DFT results

We ran r2SCAN meta-GGA on triclinic LiTiO5P and found that its P–O nearest-neighbor distance is 1.53 angstrom, its Ti–O nearest-neighbor distance is 1.74 angstrom and its Li–O nearest-neighbor distance is 1.92 angstrom.
We ran HSE06 hybrid DFT on TmDy2K3O6 (C2/m) (remark: 4f levels left out) and found that its computed bandgap is 5.58 eV.
We ran r²SCAN+rVV10 on Rb2U2TiSe6 (C2/m) and found that its Ti–Se nearest-neighbor distance is 2.70 angstrom, its U–Se nearest-neighbor distance is 2.86 angstrom and its Rb–Se nearest-neighbor distance is 3.40 angstrom.
When IrHfBa2O6 (Fm-3m) is calculated with r2SCAN meta-GGA, the electron occupation of the 5p subshell per barium atom is 5.9, the occupied Ba 5p band center relative to the Fermi level is -11.97 eV, the electron occupation of the 5d subshell per hafnium atom is 1.9, the occupied Hf 5d band center relative to the Fermi level is -4.51 eV, the electron occupation of the 5d subshell per iridium atom is 6.7 and the occupied Ir 5d band center relative to the Fermi level is -3.56 eV.